DFT (r2SCAN) run on MgFePt2 intermetallic (space group P4/mmm), -0.5% biaxial strain parallel to (001) finished: ε⊥ (normal to the (001) plane) = 0.508 %